DFT results

compound & functional & minimum Al-Al bond length between adsorbate and surface [angstrom] & shortest adsorbate-to-substrate Al–Sc bond distance [angstrom] & shortest adsorbate-to-substrate I–Sc bond distance [angstrom] & Al-C bond length of the adsorbed species [angstrom] & longest C-C bond length in the adsorbate [angstrom] & Al-I bond length of the adsorbed species [angstrom] \\
\hline
Al(CH$_{3}$CH(CH$_{2}$)CH$_{3}$)I fragment adsorbed on the (111) surface of Al$_{3}$Sc terminated by both aluminum and scandium & rev-vdW-DF2 & 2.63 & 3.08 & 2.97 & 1.99 & 1.54 & 2.73 \\